DFT results

Compound & Symmetry & Theory & Remark & ΔE_CH3* (BEEF-vdW) [eV] \\
\hline
LiPdSn2(0001) slab & R3m & BEEF-vdW, on RPBE's structures & relaxed again to a volume 8% larger than its try's & 0.59 \\